Computed values

crystal & symmetry & case & method & remark & IP [eV] \\
\hline
Cs3AgI2 & P-3m1 & (11-20) surface & r2SCAN & - & 3.64 \\
AcBiOTeS & P4/nmm & (001) facet & r2SCAN+rVV10 & - & 5.24 \\
Th2COTe & I-4m2 & (001) facet & r2SCAN & - & 5.26 \\
ordered As2Se1.5S1.5 & P31m & (10-10) facet & r2SCAN+rVV10 & - & 5.53 \\
MnTh2N4 & I4/mmm & (001) surface & r2SCAN & - & 3.08 \\
Nd2TiVO6 & C2/m & (111) surface & r2SCAN & 4f levels left out & 3.27 \\
Sc2TiSb2S8 & C2/m & (001) facet & r2SCAN+rVV10 & - & 5.25 \\
Sr2RhO5 & Pna21 & (010) facet & r2SCAN & - & 4.35 \\
tetragonal scheelite BiVO4 & - & (101) facet & r2SCAN & - & 6.29 \\
Cu2MgSiTe4 & I-42m & (001) facet & r2SCAN & - & 4.85 \\
Rb4MnCl6 & R-3c & (11-20) facet & r2SCAN+U+rVV10 & - & 5.28 \\
RbLi(NO3)2 & I-42d & (110) facet & r2SCAN & - & 6.61 \\